DFT results

r2SCAN meta-GGA predicts that zeta-vanadium pentoxide (element: Li) has a Li intercalation capacity of 49 mAh/g.